GeHfNi (No. 216) by HSE06 => calculated lowest direct bandgap 1.70 eV, calculated band-gap energy (incl. SOC) 0.65 eV